Simulation summary

Formula & Symmetry & Method & Remark & Formation energy referenced to the I$\bar{4}$2d phases of Al$_{2}$PSb and Ga$_{2}$PSb [meV atom⁻¹] \\
\hline
ordered Al$_{0.75}$Ga$_{0.25}$P$_{0.5}$Sb$_{0.5}$ & #5 & DFT (LDA) & doubtful: it includes the strain energy of another functional's geometry & 3.030 \\